## Mg2Na3H7 [I4/mmm, No. 139]
DFT-r2SCAN results
average volume per atom: 11.8 A^3/atom

## AlMn4Mo [F-43m, No. 216]
DFT-r2SCAN results
average volume per atom: 13.3 A^3/atom

## BaSmCuO5B [P4bm, No. 100]
DFT-r2SCAN results
average volume per atom: 12.5 A^3/atom

## Hf3Ti [P63/mmc]
DFT-r2SCAN results
average volume per atom: 21.1 A^3/atom